First-principles data

| crystal | system | functional | remark | result |
|---|---|---|---|---|
| *CH$_{4}$ → *CH$_{3}$ + *H on the Ni/Si-terminated NiSi(111) facet | - | optB88-vdW//rev-vdW-DF2 | the same calculation in rev-vdW-DF2 missed its lab check | reaction barrier measured from the adsorbed reactant 1.33 eV; apparent activation energy relative to the gas-phase reactant 1.13 eV |
| reaction MoCp(CO)2(NO)* → Mo(CO)2(NO)* + (Cp)* on Mo(321) precovered with 1.8 (Cp) per nm² | cell cross-section 1.67 nm^2 | rev-vdW-DF2 | this method missed its lab check on clean surfaces' barriers; an adsorbed state may be short-lived; the barrier may be far too high, as the path may not begin at the reactant's lowest pose | reaction barrier measured from the adsorbed reactant 1.53 eV |